K2Tc3Se6 [C2/c]
functional: DFT-r2SCAN
energy of formation: -0.9 eV per atom

rhombohedral Ba5Pt3Sb (barium platinum antimonide) [R3m]
functional: r²SCAN+rVV10
energy of formation: -0.8 eV per atom